Hg3NBr3 (No. 6) was studied in HISS+SOC, where its average electron effective mass equals 0.25 m0. ZrSi3C4 (No. 160) was studied in DFT-HSE06, where its average electron effective mass equals 0.61 m0. Within mBJ, ZnPb2I6 (No. 12) is found to have an average electron effective mass of 0.69 m0. Within DFT-r2SCAN, ordered Sr0.25Ca0.75S (No. 123) (remark: doubtful) is found to have an average electron effective mass of 0.42 m0. Rb2InBiI6 (No. 146) was studied in DFT (LDA), where its average electron effective mass equals 0.21 m0. Sr2PdPtO6 (No. 149) was studied in AM05, where its average electron effective mass equals 1.72 m0. Within DFT-r2SCAN, Li3Mg2BiO6 (No. 12) is found to have an average electron effective mass of 0.61 m0. Mo3S4SeTe (Cm) was studied in MGGAC (remark: doubtful), where its average electron effective mass equals 0.84 m0. Within DFT-PBEsol, Li3VTe4 (No. 215) is found to have an average electron effective mass of 1.68 m0. Within DFT (LDA), Cs2LiOCl (No. 123) is found to have an average electron effective mass of 0.39 m0. Within DFT-PBEsol, SrGa2Se2Te2 (No. 66) is found to have an average electron effective mass of 0.31 m0. Within DFT-PBEsol, Ba4AsSe2Cl (No. 10) is found to have an average electron effective mass of 0.34 m0. CdZn3Ge2O8 (No. 166) was studied in AM05, where its average electron effective mass equals 0.21 m0. Within mBJ, InAl2As2Sb (No. 6) is found to have an average electron effective mass of 0.15 m0. Within DFT-PBEsol, MgPb3Sn2Te6 (No. 12) (remark: doubtful) is found to have an average electron effective mass of 0.19 m0. Within MVS, LiYPdSi (F-43m) is found to have an average electron effective mass of 0.44 m0.